YScTa₂O₈ in P1 was studied in DFT (PBEsol) (remark: doubtful: the cell and its end members may not have kept one structure), where its excess enthalpy over a mechanical mixture of Pc ScTaO₄ and Pc YTaO₄ equals 33.87 meV atom⁻¹.